Calculated properties

1. Y5Pd4In (P4/mmm): HSE DOS within ~0.4 eV of E_F 0.509 states/eV per atom
2. PtAl4Si (P4/mmm, No. 123), neutral Pt vacancy, 24 atoms per supercell, pure elements as reference: SCAN+rVV10 (remark: doubtful: it includes the strain energy of another functional's geometry) formation energy 5.65 eV